r2SCAN with spin–orbit coupling run on Mn3Pt12Zr in P4/mmm, tetragonal finished: orbital moment μ_L of Zr for spins parallel to the c axis = 0.008 Bohr magnetons, orbital moment per Zr atom (M ∥ a) = 0.009 Bohr magnetons
r2SCAN+rVV10 run on Ba6O2Rh in C2/m, monoclinic finished: plasma frequency = 1.18 eV, root mean square (RMS) electron velocity on the Fermi surface = 2.24 ×10⁵ m/s, ρ_0λ product = 94.0 ×10⁻¹⁶ Ω m², lowest free-carrier plasma energy = 0.34 eV, highest plasma frequency ω_p in any direction = 1.71 eV, ρ_0λ along the best axis = 52.0 ×10⁻¹⁶ Ω m²
r2SCAN run on Ag3Au4Cu in I4/mmm, tetragonal finished: Au NQCC (absolute value) = 80.9 MHz, Au NQR frequency ν_NQR (highest line) = 40.9 MHz
r2SCAN run on Fe2Se in Cmcm, orthorhombic finished: Néel temperature = 981 K